Calculated properties

| Formula | Space group | Theory | Remark | Electronic density of states near the Fermi level (within about 0.4 eV) [states/eV per atom] |
|---|---|---|---|---|
| CaZnSi | Cmcm | r²SCAN+D4 | - | 0.239 |
| orthorhombic hafnium ruthenium silicide (HfRuSi) | Pnma | LAK | doubtful: the average over energy may be far from the value at the Fermi level itself, and can even change the other way | 0.315 |